First-principles data

amorphous InGaZnO4 of low density (4.75 g/cm³), O atom (bonded to 2 In and 1 Ga; 3.34 Å from the defect) at interstitial H (charge +1; as a hydroxyl; nearest metals Ga at 2.4 Å, In at 2.6 Å, Zn at 2.8 Å, Ga at 3.2 Å and Zn at 3.3 Å) by r2SCAN (remark: such values missed their lab check; a learned potential made the glass) -> ¹⁷O NMR quadrupolar coupling parameter C_Q 5.93 MHz, EFG asymmetry parameter η 0.31